Simulation summary

* layered hexagonal (held flat) Zn0.67Mg0.33O with uncompensated vacancies on 2.08% of the O sites, cell and ions relaxed to zero stress, single Zn32Mg16O47 SQS cell: r2SCAN+rVV10 (remark: not checked against measurements) lattice parameter a 3.429 Å, unit-cell dimension along the c axis 4.336 Å
* rutile TiO2 with 2 Ti replaced by Al and 1 oxygen vacancy in a supercell of 8 formula units, energetically preferred among sampled configurations, (110) thin film coherent with MoO2, P1 structure, axes a ≤ b of the rutile parent cell: r2SCAN+rVV10 (remark: not checked against measurements) lattice parameter a 4.717 Å, lattice parameter b 4.718 Å, length of lattice vector c 2.781 Å, volume per f.u. 30.93 Å³, max(abs(α − 90°), abs(β − 90°), abs(γ − 90°)) 1.4 deg
* wurtzite GaN alloyed with Sr and Ge at 16.7% and 16.7% of the cation sites, respectively, cell and ions relaxed to zero stress, single Ga32Sr8Ge8N48 SQS cell: DFT-LDA (remark: not checked against measurements) lattice parameter a 3.270 Å, unit-cell dimension along the c axis 5.289 Å
* vacancy-compensated Zn-doped zinc-blende AlN (12.5% of cation sites substituted, 4.17% of N sites vacant), cell and ions relaxed to zero stress, single Al42Zn6N46 SQS cell: DFT-LDA (remark: not checked against measurements) lattice parameter a 4.380 Å
* wurtzite AlN alloyed with In and La at 4.17% and 4.17% of the cation sites, respectively, cell and ions relaxed to zero stress, single Al44In2La2N48 SQS cell: r²SCAN (remark: not checked against measurements) lattice parameter a 3.163 Å, unit-cell dimension along the c axis 5.066 Å
* Ca+Ta co-substituted AlN in the zinc blende structure (cation site fractions: Ca 16.7%, Ta 8.33%), cell and ions relaxed to zero stress, single Al36Ca8Ta4N48 SQS cell: DFT-LDA (remark: not checked against measurements) lattice parameter a 4.506 Å
* layered hexagonal (held flat) ZnO with Sr on 8.33% of the cation sites, stress-free, one quasi-random Zn44Sr4O48 cell: r²SCAN (remark: not checked against measurements) lattice parameter a 3.475 Å, unit-cell dimension along the c axis 4.572 Å
* rocksalt-structured AlN with 16.7% of its cation sites taken by Mg and 8.33% by Ta, cell and ions relaxed to zero stress, single Al36Mg8Ta4N48 SQS cell: r2SCAN+rVV10 (remark: not checked against measurements) lattice parameter a 4.127 Å
* polar orthorhombic (Pca21) ZrO2 with Ce on 3.12% of the cation sites, stress-free, one quasi-random Zr31CeO64 cell: DFT-LDA lattice parameter a 5.221 Å, lattice constant b 5.030 Å, unit-cell dimension along the c axis 5.045 Å
* germanium-doped wurtzite Al0.67Sc0.33N (6.25% of the cation sites) with 2.08% compensating cation vacancies, cell and ions relaxed to zero stress, single Al28Sc16Ge3N48 SQS cell: HSE (remark: not checked against measurements) lattice parameter a 3.270 Å, unit-cell dimension along the c axis 5.003 Å
* zincblende AlN doped with O on 6.25% of anion sites and compensated by vacancies on 2.08% of cation sites, Al47N45O3 supercell, zero stress: DFT-LDA (remark: not checked against measurements) lattice parameter a 4.339 Å
* YNiAl2 in Cmcm, b > c > a: r²SCAN lattice parameter a 4.030 Å, lattice parameter b 10.290 Å, length of lattice vector c 6.843 Å